First-principles data

RhAg₆ (No. 139); PET-OMat-S (machine-learned potential); ΔHf: 0.1 eV per atom
Ti₆In₆P₂N (No. 12); PBEsol; ΔHf: -0.7 eV per atom
HfMo₆P₄ (No. 187); MACE-MPA-0 (machine-learned potential); atomic volume: 15 Å³ per atom
TiRu₅Al₄ (No. 123), at 2.5 GPa; PET-OMat-S (machine-learned potential); atomic volume: 14 Å³ per atom
YPd₂Zn (No. 166); PET-OMAD-S (machine-learned potential); softest optical mode frequency at q = 0 (negative if unstable): 80.57 cm-1
Sb₄S₃Se₂Te (No. 156), ε_[11̄00] = +1.5%, uniaxial; GW (G₀W₀@HSE06); calculated band-gap energy: 0.7 eV
Ta₅Ru (No. 65), +4.5% [010]/[100] shear strain; HISS+SOC; calculated band-gap energy: 0.0 eV
AgCu₃Al₆ (No. 156); AM05; calculated band-gap energy: 0.0 eV
Mn₂Al₂Si (No. 164); PBEsol; ΔHf: -0.3 eV per atom
CaTiCl6 (R-3); r²SCAN; Hill-averaged shear modulus GH: 13.96 GPa; Young's modulus (Voigt–Reuss–Hill average): 34.41 GPa; C11: 37.64 GPa; C12: 6.61 GPa; C13: 16.00 GPa
aluminium selenide (Al₂Se₃) (No. 33), ε_[100] = -1.6%, uniaxial; TPSSh; calculated Eg (direct): 1.935 eV; vs expt.: unstrained Al2Se3 (wurtzite, P63mc): band gap 3.1 eV (298 K)
Ti3Sn (Cmcm), at 8 GPa; PET-OMAD-S (machine-learned potential) (remark: doubtful: it relaxed to a cell whose proportions differ from the given one's by over 8%); atomic volume: 16 Å³ per atom